Calculated properties

formula, symmetry, case, theory, remark, result
"amorphous SiO2 of ordinary density, built by bond switching", -, "one NO molecule, at one cell's lowest site, centred 3.14 Å from the nearest atom of the undisturbed glass, closest contact N to O 3.05 Å, at rest", r2SCAN+rVV10, the glass is a bond-switching model; the search can miss sites where the gas takes an electron or reacts, Bader charge of the molecule -0.01 e; share of the free molecule's spin that stays on it 0.97; bond length in the molecule 1.164 Å; largest displacement of an atom of the glass 0.03 Å; strain energy of the glass 0.00 eV
gaseous MoCpMe2, -, name: (cyclopentadienyl)dimethylmolybdenum, G0W0@ωB97X-D3(BJ)//ωB97X-D3(BJ), not checked against measurements; a ground state's spin is unsure, "binding energy of occupied level 13 (counted from the highest, with levels of like energy grouped) 13.3 eV; binding energy of occupied level 14 (counted from the highest, with levels of like energy grouped) 13.7 eV; binding energy of occupied level 15 (counted from the highest, with levels of like energy grouped) 13.8 eV; binding energy of occupied level 16 (counted from the highest, with levels of like energy grouped) 14.3 eV; binding energy of occupied level 17 (counted from the highest, with levels of like energy grouped) 18.1 eV; binding energy of occupied level 18 (counted from the highest, with levels of like energy grouped) 18.5 eV"
Nb(110) clean surface, -, "reaction ZnEt2 → ZnEt* + Et* (dissociative adsorption), in-plane supercell area 1.23 nm²", r2SCAN+rVV10, -, zero-point correction to the activation barrier (from the adsorbed state) -0.04 eV; zero-point correction to the transition-state energy (relative to the separated reactants) -0.10 eV; zero-point correction to the adsorption energy before reaction -0.05 eV; zero-point correction to the reaction energy (from the separated reactants to the product) -0.05 eV
ZnTe, F4̄3m, "H at an interstitial site (Hᵢ), charge state -1, free-carrier scattering neglected, defect concentration 1 × 10²⁰ cm⁻³", HSE06 (partly with r2SCAN force constants) + T-matrix and Boltzmann transport, "the same calculation in r2SCAN missed its lab check on dopants that give free carriers; the defect's scattering is probably a little low; rough, as an atom is too loosely held to be harmonic", lattice thermal conductivity at 300 K (free paths limited by boundaries to 20 nm) 2.18 W/(m K); lattice thermal conductivity at 300 K (free paths limited by boundaries to 100 nm) 3.72 W/(m K); lattice thermal conductivity at 300 K (free paths limited by boundaries to 1000 nm) 5.42 W/(m K)
rutile-phase GeO₂ (space group P42/mnm) with 2.08% of the Ge atoms replaced by Hf (7.5×10²⁰ cm⁻³), -, "periodic arrangement of neutral dopant atoms, cell size and shape as in the undoped r2SCAN bulk", DFT-r2SCAN, not checked against measurements, mean linear lattice strain if the cell were freed 0.237 %; lattice strain along c if the cell were freed 0.277 %; lattice strain perpendicular to c if the cell were freed 0.218 %; linear lattice strain per dopant density 3.18 Å³; calculated change in the band gap from the dopants' lattice strain alone -0.100 eV
bare TiO₂ anatase (101) surface, -, "N atom (bonded to H and 2 C, and to Ti of the surface) of intact adsorbed HNMe2, coverage 0.86 × 10¹⁴ cm⁻²", PBEsol ΔSCF on r2SCAN+rVV10 geometries, -, "core-level N 1s binding energy (from the vacuum level of the adsorbate-free surface, calibrated to one measured line) 405.44 eV"
clean Cu(111) surface, -, "F atom (bonded to Ga, and to Cu of the surface; one of 2 alike) of intact adsorbed GaF3, coverage 1.14 × 10¹⁴ cm⁻²", r2SCAN+rVV10, -, bond length F-Ga 1.87 Å; bond length F-Cu (to the surface) 2.07 Å; height above the adsorbate-free surface's top heavy atom 2.1 Å
"Si(100)-(2×1):H,NH₂ with one of each on every dimer and all NH₂ along the same edge of the row", -, "surface Si atom (bonded to H and 2 Si, and to F of the adsorbate; 1.6 Å below the adsorbate-free surface's top heavy atom) beside reacted SF6 (split into F4S (with no bond to the surface) and 2 × F (on Si)), coverage 0.85 × 10¹⁴ cm⁻²", HSE06 ΔSCF on r2SCAN+rVV10 geometries, "its lab check passed, but had no case like this; other products may be lower", "core-level Si 2p3/2 binding energy (from the vacuum level of the adsorbate-free surface, calibrated to one measured line) 104.79 eV; core-level Si 2p3/2 binding-energy shift (relative to the substrate's own line) 1.44 eV"
bare Ge(001)-2×1 surface, -, "reaction NH3(g) → NH2* + H* (dissociative adsorption; NH2 goes to the Ge atom and H to the Sn atom) at neighbouring atoms of two dimers in one row (bare Ge and bare Sn), in-plane supercell area 2.56 nm²", r2SCAN+rVV10, this method missed its lab check on barriers, activation barrier (from the adsorbed state) 1.51 eV; transition-state energy (relative to the separated reactants) 0.30 eV; reverse barrier 0.72 eV
interstitial-type O defect near the interface of an orthorhombic Hf₀.₅Zr₀.₅O₂(100) layer on non-crystalline Al₂O₃, -, "on the a-Al₂O₃ side, 4.4 Å from interface 1, bonds to Al: 3 at charge 0, 3 at charge -2", TASK, one site in one model; a metastable level in HSE06; the defect moves or rebonds away from this site; a charge may be bound only by the small cell; its depth differs with its charge; the same calculation in HSE06 missed its lab check, transition level above valence band of orthorhombic Hf0.5Zr0.5O2 (0/-1) 2.12 eV
(111) surface of germanium with every outermost atom terminated by a single hydrogen atom, -, "etch step (*Ge)GeH2F + HF(g) + H2O(g) → *GeH + GeH2F2(g) + H2O(g) (HF breaking the last Ge-Ge back bond, with H2O as the proton's relay), A_cell = 1.25 nm²", r2SCAN+rVV10, not checked against measurements, "co-adsorption energy of both molecules before reaction (negative if bound) -1.01 eV; reaction energy (from the separated reactants to the separated products) -0.04 eV; reaction energy (from the separated reactants to the adsorbed products, before desorption) -0.54 eV; desorption energy of both gaseous products 0.50 eV"
a free-standing (211) film of 5 cation layers cut from antipolar orthorhombic (Pbca) Hf0.5Zr0.5O2, -, "indexed on a 10.0 × 5.2 × 5.1 Å cell, Hf and Zr in alternate planes, at +1.5% biaxial strain, bare", r2SCAN+rVV10, not checked against measurements; it may have no barrier to the lower form; only metastable, mean bond length of O bound to 2 cations (at the face with the higher vacuum level) 2.00 Å; mean Bader charge of O bound to 2 cations (at the face with the higher vacuum level) -1.25 e; mean bond length of O bound to 3 cations (at the face with the higher vacuum level) 2.18 Å; mean Bader charge of O bound to 3 cations (at the face with the higher vacuum level) -1.34 e; mean bond length of O bound to 4 cations (at the face with the higher vacuum level) 2.20 Å; mean Bader charge of O bound to 4 cations (at the face with the higher vacuum level) -1.34 e
bare Ni(111), -, "ordered monolayer of the amine C18H39N (R-NH2 → RNH2*, R = octadecyl)", optB88-vdW on rev-vdW-DF2 geometries, this kind of calculation missed its lab check, "packing density with the lowest energy per molecule (out of 3.85, 4.81 and 5.5) 4.81 molecules/nm²"
unsupported 6-cation-layer (111) slab cleaved from ferroelectric o-HfO₂ (Pca21), -, "P along c, 1×2 supercell, 2 × (OH⁻ on the P+ face, H⁺ on the P− face), 1 Si_Hf per 90 Å² cell, dopants in the central layers", r2SCAN+rVV10, not checked against measurements, mean effective coordination number of Si 4.6; mean bond length of Si 1.762 Å; mean Bader charge of Si 3.18 e; mean change in the bond vectors far from the dopants 0.02 Å
a-InGaO (In:Ga = 3:1), -, "O atom (neighbours Ga at 1.87 Å (which has 4 O), Ga at 1.94 Å (3 O), In at 2.21 Å (6 O); 3.27 Å from the defect) at an O vacancy (charge 0; the missing O was bonded to 2 In and 2 Ga; nearest metals Ga at 1.5 Å, Ga at 1.7 Å, In at 2.5 Å, In at 2.7 Å and In at 3.6 Å)", r2SCAN with a full core hole, such values missed their lab check; a learned potential made the glass, shift of the onset of the O K-edge absorption (relative to the same atom without the defect) -0.29 eV; shift of the centroid of the O K-edge absorption (relative to the same atom without the defect) 0.06 eV
Ta₃N₅ with an amorphous structure, -, "reaction Ta-N + HBr → Ta-Br + H-N of one molecule with one Ta-N bond, attack on Ta bonded to 6 N, cleaving one typical 2.18 Å bond to N that links 3 Ta, at 92° and 95° to that bond", rev-vdW-DF2 on r2SCAN+rVV10 geometries, the same calculation in r2SCAN+rVV10 missed its lab check on reaction energies; a learned potential made the glass; other bonds change too; the search is unsure in glasses with a metal; the molecule falls apart with no barrier; the attacked bond doesn't fully break; the energy may include a settling of the glass, "reaction energy (from the free gas and the empty glass, negative if favourable) 1.97 eV"
Ga–O bond breaking mediated by two HF in the Ga₂O₃ model compound Ga(OH)₂(H₂O)-OGa(OH)₂(H₂O) in water, -, "3 additional explicit water molecules, 1 M preassociated etchant, incoming ligand binds to the metal first", LC-ωPBE-D3(BJ)/SMD//B3LYP-D4, "this method missed its lab check; the change with temperature is unreliable; the metal has fewer neighbors than in many solids, so may react far more easily than its film; the metal may hold too few waters; ωB97M-V's barriers on metals are below measured ones; forms with a further bridge, which can be much lower, were left out", "log10 of the Eyring rate per bond in s⁻¹ (80 °C, 1 mol/L of preassociated etchant) 6.6"
amorphous In-Ga-Zn oxide (In:Ga:Zn = 1:1:2), -, "H atom (neighbours Zn at 1.61 Å (which has 3 O), Zn at 1.68 Å (3 O), In at 2.44 Å (4 O); nearest O at 2.87 and 2.92 Å) at an O vacancy holding two H (charge 0; as two H on metals; the missing O was bonded to 1 In, 1 Ga and 2 Zn; nearest metals In at 2.1 Å, Zn at 2.1 Å, Zn at 2.1 Å, Ga at 2.5 Å and Zn at 3.4 Å)", DFT-r2SCAN, "such values missed their lab check, which had only other elements; a learned potential made the glass; the sign means little, as η is near 1", quadrupole coupling C_Q of ²H 0.056 MHz; field-gradient asymmetry η 0.90
C on O's site with added H near the interface of amorphous Al2O3 on amorphous In3GaZn2O8, -, 2.3 Å into the amorphous In3GaZn2O8 from interface 1, TASK, one site in one model; the glass itself may hold the carrier; the passivant doesn't stay bonded at the defect; includes a wider rearrangement of the stack; an unsure charge correction; its depth differs with its charge; the same calculation in HSE06 missed its lab check, transition level above valence band of amorphous In3GaZn2O8 (+7/+5) 1.49 eV
Hf(N(CH₃)₂)* + H* → Hf* + HN(CH₃)₂* on Hf/N-terminated HfN(100), -, -, harmonic transition-state theory on RPBE//rev-vdW-DF2, "the saddle is only one stage's, and another may be higher; DFT didn't follow the whole path", "log10 of the forward rate constant in s⁻¹ (200 °C, per site at unit coverages) -7.9; log10 of the forward rate constant in s⁻¹ (300 °C, per site at unit coverages) -4.2; log10 of the forward rate constant in s⁻¹ (400 °C, per site at unit coverages) -1.6; log10 of the backward rate constant in s⁻¹ (300 °C, per site at unit coverages) 8.7"
"loss of one F atom from adsorbed RuF₂ to the Al/Ru-terminated RuAl(110) surface, leaving RuF* and F*", -, -, r2SCAN+rVV10//rev-vdW-DF2, the same calculation in rev-vdW-DF2 missed its lab check; the slab's lower magnetic state isn't used, activation barrier from the adsorbed reactant 0.67 eV
substitutional defect Co_Zr in an unsupported 1T-ZrS₂ sheet one monolayer thick, -, -, r2SCAN+rVV10, "a lower bound, as the guest's own compounds aren't counted; not checked against measurements", "formation energy when neutral (Zr-rich, with Co from hcp Co) 5.91 eV; formation energy when neutral (S-rich, with Co from hcp Co) 0.72 eV"
"hydroxylated ZnO(101̄0) surface of wurtzite with 3.0 terminal OH, 3.0 bridging OH and 3.0 H₂O molecules per nm²", -, "N atom (in C6H18N3Sn; bonded to 2 C and Sn; accepting an H bond from O) of the adsorbed product of the step O-H* + Sn(NMe2)4 → O-Sn(NMe2)3* + HNMe2, coverage 0.75 × 10¹⁴ cm⁻²", PBEsol ΔSCF on r2SCAN+rVV10 geometries, not checked against measurements; the product may have lower forms, core-level N 1s binding-energy shift (relative to N bonded to 2 C and Sn in gaseous Sn(NMe2)4) -0.46 eV
2H-AlN, -, "Hf incorporated on the Al sublattice (HfAl), charge -1, spin 1, about Cs symmetry, nucleus: Hf with 5 N at 2.06 to 2.80 Å, part of the defect and with the most spin", DFT-HSE06, the ground state is unsure, net spin on the atom (in its Voronoi cell) 0.711 electrons; net s spin on the atom (in its PAW sphere) 0.008 electrons; net p spin on the atom (in its PAW sphere) 0.017 electrons; net d spin on the atom (in its PAW sphere) 0.487 electrons